With optB88-vdW//rev-vdW-DF2, we obtain for C2 adsorbed on Mo(110) precovered with 14.3 O per nm² (1.12 nm² cell) (remark: the same calculation in rev-vdW-DF2 missed its lab check on clean surfaces; the surface itself rearranges; the layer rearranges into a higher form than its reference, and a lower one may exist; an adsorbed atom has sunk below the surface; the search may have missed a lower arrangement of the layer) a formation energy referenced to gas-phase CH$_{4}$ and H$_{2}$ of 4.60 eV and a ΔE$_{ads}$ relative to the clean surface (positive = weaker adsorption) of 2.96 eV.
With optB88-vdW//rev-vdW-DF2, we obtain for CH2C(CH2)CO adsorbed on Ru(10-11) (remark: the same calculation in rev-vdW-DF2 missed its lab check) an E$_{f}$ [CH$_{4}$(g)/H$_{2}$O(g)/H$_{2}$(g) reference] of 3.07 eV.
With r²SCAN+rVV10//rev-vdW-DF2, we obtain for CNC(CH2)NC on O/Rh(111) at an O precoverage of 9.9 atoms/nm² (1.01 nm² surface supercell) (remark: the same calculation in rev-vdW-DF2 missed its lab check on clean surfaces; the layer rearranges into a higher form than its reference, and a lower one may exist; the search may have missed a lower arrangement of the layer; the slab's lower magnetic state isn't used) an E$_{f}$ [CH$_{4}$(g)/NH$_{3}$(g)/H$_{2}$(g) reference] of 8.40 eV and a ΔE$_{ads}$ relative to the clean surface (positive = weaker adsorption) of 1.73 eV.